Computed values

Compound & Symmetry & Functional & Result \\
\hline
paramelaconite (Cu$_4$O$_3$) & - & r2SCAN+rVV10 & spin polarisation of a current along its best direction 0.0 %; largest altermagnetic splitting 0.00 eV; mean altermagnetic splitting 0.000 eV; lead of the best altermagnetic order over the best other -9.6 meV per magnetic atom \\
rhombohedral MnMo$_2$O$_4$ & R$\bar{3}$m, rhombohedral & r2SCAN+U & spin polarisation of a current along its best direction 0.0 %; largest altermagnetic splitting 0.00 eV; mean altermagnetic splitting 0.000 eV \\
hexagonal thallium cobalt trichloride & P6$_3$/mmc, hexagonal & r2SCAN+rVV10 & spin polarisation of a current along its best direction 0.0 %; largest altermagnetic splitting 0.00 eV; mean altermagnetic splitting 0.000 eV; lead of the best altermagnetic order over the best other -389.7 meV per magnetic atom \\
KAg3Mn(CN)6 & P312 & r²SCAN & spin polarisation of a current along its best direction 0.0 %; largest altermagnetic splitting 0.00 eV; mean altermagnetic splitting 0.000 eV \\